DFT results

formula	symmetry	case	functional	remark	electron affinity χ [eV]
MnTa2F12	-	sheet	HSEsol	-	3.73
ZnSnSeTe	P63mc	2D sheet, 1 layer	r2SCAN	doubtful	4.70
(11-20)-oriented InLi2RbCl6 surface	R-3	6.4 Å film	HSEsol+SOC	-	3.40
Fe2HfF8	I-42m	(110) surface, 10.4 Å film	r²SCAN+rVV10	-	4.71
cesium borohydride (CsBH4)	F-43m	(001) face, 10.8 Å film	HLE17	-	1.01
Li2SnF6	P42/mnm	(001) surface, 13.8 Å film	HSE06	-	2.60
Zn6S5Se	C2	(100) surface, 11.5 Å film	HSE12	-	3.19
KNaZnO2	C2/c	(001) surface, 8.9 Å film	LDA	-	2.39
Ga2TeS	-	sheet	HISS	doubtful	3.50
Cd3O2Cl2	P21/c	(001) surface, 14.9 Å film	HSE06	-	4.06
sodium hydrosulfide (NaHS)	R3m	(11-20) face, 19.9 Å film	LDA	-	2.73
(11-20)-oriented ZnKP surface	P-6m2	8.1 Å film	LDA	-	2.32
magnesium boron nitride (Mg3BN3)	P63/m	(0001) face, 8.9 Å film	HSE06	-	2.45
(100)-oriented CaCs2Cl2I2 surface	I4/mmm	13.5 Å film	LDA	-	2.01
FeMoO4Cl	P4/nmm	sheet, 2 layers	TASK	not the ground state	6.59
CoSeBr	C2/m	2D sheet, 1 layer	r²SCAN+rVV10	-	4.61
(010)-oriented Sn2SrTe3 surface	Immm	9.6 Å film	HSEsol	-	3.38
(100)-oriented GaMgAs surface	C2	3.7 Å film	HSE12s	-	4.34
Tl2ReCl6	Fm-3m	(111) surface, 5.6 Å film	r2SCAN	not the ground state	4.48
zinc metatitanate (ZnTiO3)	Cmc21	(010) face, 13.7 Å film	PBEsol	-	3.92
(11-20)-oriented NiLaO6I surface	P312	10.4 Å film	PBEsol	-	5.43
(100)-oriented Ag2GeS2Te surface	Imm2	8.3 Å film	HSE06	-	4.04
TiGeTe4	Cmc21	sheet, 1 layer	HISS+SOC	-	3.92
(11-20)-oriented CaKSbI6 surface	P312	3.9 Å film	HSE06	-	4.02
(010)-oriented UNa2S3 surface	C2/m	11.9 Å film	PBEsol	-	3.48
(001)-oriented AuLaS2 surface	Pmma	11.5 Å film	PBEsol	-	3.71
PtSnHfSe6	Cm	2D sheet, 1 layer	HSEsol	-	4.67
Sn4ZrS2Se8	Cm	2D sheet, 1 layer	r²SCAN+D3(BJ)	-	5.62
ordered Mg0.25Zn0.75Te	-	(11-20)-oriented film, about 11 Å thick, with Se for the outermost Te	PBEsol	-	3.42
ordered ReS0.5Se0.5Te	P-1	2D sheet, 1 layer	HISS	-	3.88
cesium tribromide (CsBr3)	Pnma	(010) face, 9.8 Å film	PBEsol	-	3.80
(11-20)-oriented ordered SrAuP0.5As0.5 surface	P-6m2	8.8 Å film	r²SCAN+SOC	-	3.09